Simulation summary

PbHgSSe (R3m)
functional: rev-vdW-DF2
lattice constant a: 4.265 Å
lattice constant c: 24.51 Å
density: 6.693 g/cm³
mean distance to the nearest neighbour: 2.703 Å
shortest distance from Hg to its first shell of neighbours: 2.557 Å
longest distance from Hg to its first shell of neighbours: 2.820 Å

SnSi6Ge7 (C2, No. 5), (100) biaxial strain, ε = -1%
functional: PET-OMAD-S (machine-learned potential)
volume: 21.8 Å³ per atom

IrPt2Ni2Si4 (P3m1, No. 156)
functional: MACE-MPA-0 (machine-learned potential)
remark: without LO-TO splitting
highest zone-center phonon frequency: 378 cm⁻¹

In3AlN4 (Pm, No. 6), uniaxial strain ε = +2% along [100]
functional: DFT-LDA
remark: doubtful: the gap is so narrow that the bands may be inverted
mean electron effective mass: 0.06 electron masses

Au (Im-3m)
functional: r2SCAN meta-GGA
density of states at the Fermi level: 0.282 states/eV per atom
mean Fermi velocity: 14.64 10⁵ m/s
elastic constant C11: 147.1 GPa
elastic constant C12: 157.0 GPa
elastic constant C44: 56.24 GPa

GeSi7C7Sn (P3m1, No. 156), uniaxial strain ε = +1% along [0001]
functional: DFT (PBEsol)
lattice constant a: 3.181 Å
lattice constant c: 21.99 Å
density: 4.068 g/cm³
mean distance to the nearest neighbour: 1.938 Å
shortest distance from C to its first shell of neighbours: 1.847 Å
longest distance from C to its first shell of neighbours: 2.064 Å

In2GaSe3 (Immm, No. 71)
functional: DFT (PBEsol)
remark: doubtful: it includes the strain energy of another functional's geometry
formation energy: -0.41 eV per atom

Hf2NbTiO8 (P-42m, No. 111), uniaxial strain ε = -0.8% along [001]
functional: DFT (PBE)
remark: doubtful
density of states within about 0.4 eV of the Fermi level: 0.228 states/eV per atom
spin polarisation near the Fermi level: 53.29 %